## (La, Ga) co-substituted perovskite SrTiO3 (2 La on Sr sites and 2 Ga on Ti sites per 8 formula units), 1 SQS cell, stress = 0
LDA results
remark: not checked against measurements
total energy minus the combined energy of 0.75 SrTiO3 and 0.25 LaGaO3, each in the perovskite structure: -0.1 meV per formula unit